Simulation summary

Formula & System & Method & Remark & Mean E_seg per solute from the lowest-energy site in bulk Cu, negative if bound [eV] \\
\hline
O at the asymmetric 35.4° grain boundary (1 -4 1)/(-11 -4 5) (Σ27) in fcc Cu & energetically lowest configuration sampled, 4.92 solute atoms per square nanometre & PBEsol & not checked against measurements; the solute changed the boundary's structure; a lower structure may exist & -1.38 \\